DFT results

Formula & Symmetry & Case & Theory & Remark & Static permittivity & measured \\
\hline
MgCdSe2 & R3m & +0.5% biaxial strain in the (10-10) plane & DFT-r2SCAN & - & 8 & - \\
NaCl-type NaI & - & - & DFT (LDA) & - & 7 & static permittivity 7.28 (NaCl type) \\
willemite-II Si3N4 & - & at p = 4 GPa & DFT-PBEsol & - & 10 & Si3N4 (amorphous) at ambient pressure: static permittivity 7 (low-frequency) \\
layered hexagonal AlN & P63/mmc & started as P63/mmc & DFT-PBEsol & doubtful & 19 & AlN (wurtzite, P63mc): static permittivity 8.8 \\
Zn3CdS3Se & R3m, no. 160 & under uniaxial strain of -1.5% in the [0001] direction, other dimensions fixed & DFT-PBEsol & - & 9 & - \\
CuCNSe & R3m, no. 160 & keeping the CuCNS lattice & DFT-PBEsol & - & 7 & - \\
Zn2SSe & P-4m2, no. 115 & under biaxial strain of +3% in the (001) plane & DFT-PBE & - & 11 & - \\
TiMgO3 & R3m, no. 160 & - & DFT-PBEsol & - & 163 & TiMgO3 (R-3): static permittivity 16 (ceramic, at 1 MHz) \\